Computed values

Calculations on ZrTe2 (zirconium ditelluride) (No. 164) with r²SCAN yield a density of states within about 0.2 eV of the Fermi level of 0.274 states/eV per atom and a mean Fermi velocity of 5.238 10⁵ m/s.